Task: estimate the GGA-PBEsol result for an ordered alloy with Y on 1 of 6 Al sites in AlN [P63mc] (wurtzite structure, neutral Al5YN6 cell of symmetry P31m, in shear on (10-10) along [-12-10], other stresses relaxed) (remark: not checked against measurements; earlier instabilities weren't tested).
Answer: ideal shear strength (first maximum of the true stress) 12.9 GPa, engineering shear strain γm corresponding to the stress maximum 24.5 % and Δτ_ideal/τ_ideal(pure host) -22.9 %

Task: estimate the r²SCAN result for zinc(II) oxide (ZnO) [P6_3mc, #186] (wurtzite, (10-11)[-12-10] shear, all other stress components relaxed) (remark: this method missed its lab check).
Answer: ideal shear strength (first maximum of the true stress) 7.99 GPa and normalized ideal shear strength τ_max/G 0.197

Task: estimate the RPBE result for strontium titanium oxide (SrTiO3) [Pm-3m, #221] (cubic perovskite structure, relaxed shear deformation along [100] on (001)) (remark: the same calculation in r2SCAN missed its lab check; in r2SCAN the structure is unstable, or nearly so, even before it's strained; earlier instabilities weren't tested).
Answer: ideal shear strength (first maximum of the true stress) 26.2 GPa

Task: estimate the HSE06 on r2SCAN geometries result for GaAs [F-43m] (in shear on (001) along [110], other stresses relaxed) (remark: the same calculation in r2SCAN missed its lab check).
Answer: ideal shear strength (estimated at the r2SCAN peak strain) 11.7 GPa

Task: estimate the r²SCAN result for SiC [P63mc] (4H polytype, in shear on (0001) along [2-1-10], other stresses relaxed) (remark: this method missed its lab check).
Answer: ideal shear strength (first maximum of the true stress) 35.3 GPa and normalized ideal shear strength τ_max/G 0.204

Q: What does r²SCAN give for nickel monoaluminide (NiAl) [Pm-3m, #221] (sheared along [-1-11] on (123), cell otherwise free to relax) (remark: this method missed its lab check)?
A: The ideal shear strength (first maximum of the true stress) is 8.51 GPa and the normalized ideal shear strength τ_max/G is 0.156.

Task: estimate the r²SCAN result for boron nitride (BN) [F-43m, #216] (sheared along [11-2] on (111), cell otherwise free to relax) (remark: this method missed its lab check).
Answer: ideal shear strength (first maximum of the true stress) 67.1 GPa and normalized ideal shear strength τ_max/G 0.186

Q: What does r²SCAN give for cobalt disilicide (CoSi2) [Fm-3m, #225] (fluorite-type structure, under a constant hydrostatic pressure of 8 GPa, in shear on (001) along [110], other stresses relaxed, stress and strain counted from the hydrostatic state) (remark: not checked against measurements; in r2SCAN an instability sets in before the peak)?
A: The ideal shear strength (first maximum of the true stress) is 32.4 GPa and the engineering shear strain γm corresponding to the stress maximum is 38.5 %.

Q: What does GGA-PBEsol give for magnesia (MgO) [Fm-3m, #225] (sheared along [100] on (001), cell otherwise free to relax) (remark: the same calculation in r2SCAN missed its lab check)?
A: The ideal shear strength (first maximum of the true stress) is 27.2 GPa.

Task: estimate the HSE06 on r2SCAN geometries result for germanium (Ge) [Fd-3m, #227] (sheared along [001] on (110), cell otherwise free to relax) (remark: the same calculation in r2SCAN missed its lab check; a rough estimate, from a coarse k-mesh).
Answer: ideal shear strength (estimated at the r2SCAN peak strain) 13.5 GPa

Task: estimate the RPBE result for titanium disilicide (TiSi2) [Fddd, #70] (C54-type structure, setting with b < a < c, sheared along [010] on the (001) plane, remaining stresses relaxed to zero) (remark: the same calculation in r2SCAN missed its lab check; in r2SCAN an instability sets in before the peak).
Answer: ideal shear strength (first maximum of the true stress) 19.8 GPa

Task: estimate the r²SCAN result for silicon nitride (Si3N4) [P6_3/m, #176] (β-Si3N4 type, pure shear stress on the (01-10) plane in the [0001] direction) (remark: this method missed its lab check).
Answer: ideal shear strength (first maximum of the true stress) 21.7 GPa and normalized ideal shear strength τ_max/G 0.197

Q: What does r²SCAN give for lanthanum(III) oxide (La2O3) [P-3m1, #164] (A-type structure, in shear on (11-20) along [0001], other stresses relaxed) (remark: this method missed its lab check; the indices depend on the axes' setting, which may be turned 180° about c from the usual one)?
A: The ideal shear strength (first maximum of the true stress) is 6.25 GPa and the normalized ideal shear strength τ_max/G is 0.157.

Q: What does RPBE give for iridium (Ir) [Fm-3m, #225] (sheared along [11-2] on (111), cell otherwise free to relax) (remark: the same calculation in r2SCAN missed its lab check; in r2SCAN an instability sets in before the peak)?
A: The ideal shear strength (first maximum of the true stress) is 17.8 GPa.

Q: What does r²SCAN give for molybdenum disilicide (MoSi2) [I4/mmm, #139] (C11b crystal, shear plane (011), shear direction [100], cell otherwise free to relax) (remark: this method missed its lab check; in r2SCAN an instability sets in before the peak)?
A: The ideal shear strength (first maximum of the true stress) is 27.9 GPa and the normalized ideal shear strength τ_max/G is 0.136.

Task: estimate the RPBE result for metallic rhodium (Rh) [Fm-3m, #225] (shear plane (111), shear direction [11-2], constant isotropic confining pressure 8 GPa, all other stresses relaxed, stress and strain zeroed after pressurization) (remark: not checked against measurements).
Answer: ideal shear strength (first maximum of the true stress) 12.5 GPa and engineering shear strain γm corresponding to the stress maximum 15.4 %